Computed values

We ran DFT-r2SCAN on Fr₂NaCuF₆ [Fm-3m, #225] and found that its cell volume per atom is 17 Å3/atom.
We ran DFT-r2SCAN on TmAl2 [Fd-3m] and found that its cell volume per atom is 19 Å3/atom.